{"formula": "BaSn2Bi", "sg": "Cmcm", "xc": "r2SCAN", "density [g/cm³]": 7.15, "cohesion energy [eV/atom]": 3.18, "density of states at the Fermi energy [per eV per atom]": 0.468}
{"formula": "Ba3TlN", "sg": "Pnma", "xc": "r2SCAN", "density [g/cm³]": 6.00, "decomposition energy (negative if stable) [meV atom⁻¹]": 35, "cohesion energy [eV/atom]": 3.13, "density of states at the Fermi energy [per eV per atom]": 0.37}